{"compound": "Ga3Al2N4P", "space_group": "Cm", "system": "neutral Ga vacancy (site 3 of 3), 30-atom cell, from the pure elements", "method": "AM05", "remark": "doubtful: it includes the strain energy of another functional's geometry", "E_form [eV]": 2.43}
{"compound": "BaFeCoP2", "space_group": "I-4m2, #119", "system": "neutral iron antisite on the cobalt site (Fe_{Co}), 25-atom cell, from the pure elements", "method": "DFT-LDA", "remark": "doubtful: it includes the strain energy of another functional's geometry", "E_form [eV]": -0.10}
{"compound": "TaNiGa", "space_group": "F-43m, #216", "system": "neutral vacant gallium site (Va_{Ga}), 24-atom cell, from the pure elements", "method": "HSE06 hybrid DFT", "remark": "doubtful: it includes the strain energy of another functional's geometry", "E_form [eV]": 4.93}
{"compound": "Ti3B2", "space_group": "P4/mbm", "system": "neutral C interstitial, 30-atom cell, B-rich", "method": "HSE06 hybrid DFT", "remark": "doubtful: it includes the strain energy of another functional's geometry", "E_form [eV]": -0.61}
{"compound": "Na4BrI3", "space_group": "Pm-3m", "system": "neutral Na-on-Br antisite, 32-atom cell, from the pure elements", "method": "r2SCAN meta-GGA", "E_form [eV]": 4.98}
{"compound": "V15Rh", "space_group": "Pm-3m, #221", "system": "neutral rhodium antisite on the vanadium site (Rh_{V}) (site 2 of 4), 32-atom cell, Rh-rich", "method": "HSE06 hybrid DFT", "remark": "doubtful: it includes the strain energy of another functional's geometry", "E_form [eV]": -2.33}
{"compound": "Ta7Ir", "space_group": "Pm-3", "system": "neutral Ir vacancy, 32-atom cell, Ta-rich", "method": "MS-PBEl", "remark": "doubtful: it includes the strain energy of another functional's geometry", "E_form [eV]": 4.14}
{"compound": "MnIr8", "space_group": "I4/mmm", "system": "neutral Ir vacancy (next to 11 Ir and 1 Mn), 27-atom cell, Mn-rich", "method": "r2SCAN meta-GGA", "remark": "doubtful: it includes the strain energy of another functional's geometry", "E_form [eV]": 1.83}
{"compound": "Hf4InGeN2", "space_group": "P-6m2", "system": "neutral N vacancy, 32-atom cell, from the pure elements", "method": "DFT-LDA", "remark": "doubtful: it includes the strain energy of another functional's geometry", "E_form [eV]": 5.32}
{"compound": "CuRhF6", "space_group": "R-3, #148", "system": "neutral hydrogen in an interstitial position (H_{i}), 32-atom cell, from the pure elements", "method": "PET-OMat-S (machine-learned potential)", "E_form [eV]": -1.18}
{"compound": "Zr3TaWC5", "space_group": "Cm", "system": "neutral Zr vacancy (site 2 of 3), 30-atom cell, from the pure elements", "method": "optPBE-vdW", "remark": "doubtful: it includes the strain energy of another functional's geometry", "E_form [eV]": 8.37}
{"compound": "cubic potassium copper fluoride", "system": "neutral vacant fluorine site (Va_{F}), 40-atom cell, from the pure elements", "method": "r²SCAN+rVV10", "E_form [eV]": 3.37}
{"compound": "Y3Fe4Si4", "space_group": "I-43m, #217", "system": "neutral yttrium antisite on the iron site (Y_{Fe}), 33-atom cell, from the pure elements", "method": "r²SCAN+rVV10", "E_form [eV]": 2.90}
{"compound": "In7GaP4As4", "space_group": "Pmm2, #25", "system": "neutral phosphorus antisite on the arsenic site (P_{As}) (next to 4 In), 32-atom cell, from the pure elements", "method": "r²SCAN+D3(BJ)-ATM", "E_form [eV]": -0.02}
{"compound": "BaAg2AlSe4", "space_group": "I222", "system": "neutral Al vacancy, 32-atom cell, from the pure elements", "method": "SCAN+rVV10", "remark": "doubtful: it includes the strain energy of another functional's geometry", "E_form [eV]": 4.70}
{"compound": "Sn3Ge5Se2Te6", "space_group": "Cm, #8", "system": "neutral vacant selenium site (Va_{Se}) (next to 3 Ge and 3 Sn), 48-atom cell, from the pure elements", "method": "rev-vdW-DF2", "remark": "doubtful: it includes the strain energy of another functional's geometry", "E_form [eV]": 2.55}
{"compound": "Hf2NbS3Te3", "space_group": "P3m1, #156", "system": "neutral vacant tellurium site (Va_{Te}) (site 3 of 3), 36-atom cell, from the pure elements", "method": "HSE06+D3(BJ)", "remark": "doubtful: it includes the strain energy of another functional's geometry", "E_form [eV]": 3.41}
{"compound": "TiWRh3Co3", "space_group": "P-4m2, #115", "system": "neutral tungsten antisite on the rhodium site (W_{Rh}) (next to 4 Co, 4 Rh and 4 Ti), 32-atom cell, from the pure elements", "method": "HSE06 hybrid DFT", "remark": "doubtful: it includes the strain energy of another functional's geometry", "E_form [eV]": 2.16}
{"compound": "Sr2Zn3Ga4Ge", "space_group": "P-4m2, #115", "system": "neutral germanium antisite on the zinc site (Ge_{Zn}) (4-fold site), 30-atom cell, from the pure elements", "method": "PET-MAD-S 1.6 (machine-learned potential)", "E_form [eV]": 0.09}
{"compound": "Rb2NbCl6", "space_group": "Fm-3m, #225", "system": "neutral native niobium interstitial (Nb_{i}), 36-atom cell, from the pure elements", "method": "r2SCAN meta-GGA", "E_form [eV]": 2.59}
{"compound": "Ba3Ti2MnO9", "space_group": "P-3m1, #164", "system": "neutral manganese antisite on the titanium site (Mn_{Ti}), 45-atom cell, from the pure elements", "method": "vdW-DF2", "remark": "doubtful: it includes the strain energy of another functional's geometry", "E_form [eV]": 4.78}
{"compound": "Mg2RhAl4Ge2", "space_group": "C2/m", "system": "neutral Rh-on-Ge antisite, 36-atom cell, from the pure elements", "method": "PET-OMAD-S (machine-learned potential)", "E_form [eV]": -0.86}
{"compound": "O2I", "space_group": "P2_1/c, #14", "system": "neutral vacant oxygen site (Va_{O}) (site 4 of 4), 24-atom cell, O-rich", "method": "DFT-LDA", "remark": "doubtful: it includes the strain energy of another functional's geometry", "E_form [eV]": 0.66}
{"compound": "Mg2Pd9Au", "space_group": "P4/mmm, #123", "system": "neutral magnesium antisite on the palladium site (Mg_{Pd}) (site 1 of 4), 24-atom cell, from the pure elements", "method": "DFT-LDA", "remark": "doubtful: it includes the strain energy of another functional's geometry", "E_form [eV]": -1.83}
{"compound": "Sb4O5Br2", "space_group": "P2_1/c, #14", "system": "neutral hydrogen in an interstitial position (H_{i}), 44-atom cell, from the pure elements", "method": "DFT-LDA", "remark": "doubtful: it includes the strain energy of another functional's geometry", "E_form [eV]": 0.52}
{"compound": "TaMo3SSe7", "space_group": "P3m1", "system": "neutral Mo vacancy (site 2 of 3), 36-atom cell, from the pure elements", "method": "optB88-vdW", "remark": "doubtful: it includes the strain energy of another functional's geometry", "E_form [eV]": 5.00}
{"compound": "LaNiGe", "space_group": "P6_3/mmc, #194", "system": "neutral vacant nickel site (Va_{Ni}), 24-atom cell, from the pure elements", "method": "DFT (PBEsol)", "E_form [eV]": 1.01}
{"compound": "Mg4La2PtCu", "space_group": "Amm2, #38", "system": "neutral lanthanum antisite on the magnesium site (La_{Mg}) (next to 2 Cu, 5 La, 4 Mg and 1 Pt), 32-atom cell, from the pure elements", "method": "r2SCAN meta-GGA", "E_form [eV]": 0.84}
{"compound": "InSbCl6", "space_group": "P312, #149", "system": "neutral helium in an interstitial position (He_{i}), 24-atom cell, from the pure elements", "method": "r²SCAN+D3(BJ)", "E_form [eV]": 0.22}
{"compound": "LaZnAsN", "space_group": "P6_3mc, #186", "system": "neutral nitrogen antisite on the arsenic site (N_{As}), 32-atom cell, from the pure elements", "method": "N12", "remark": "doubtful: it includes the strain energy of another functional's geometry", "E_form [eV]": 1.83}
{"compound": "Ga2AlN2As", "space_group": "Pm", "system": "neutral N vacancy (site 1 of 4), 24-atom cell, from the pure elements", "method": "DFT-LDA", "remark": "doubtful: it includes the strain energy of another functional's geometry", "E_form [eV]": 2.45}
{"compound": "Fe2CoPt2Ni3", "space_group": "P4mm, #99", "system": "neutral nickel antisite on the platinum site (Ni_{Pt}), 32-atom cell, from the pure elements", "method": "r2SCAN meta-GGA", "E_form [eV]": 0.16}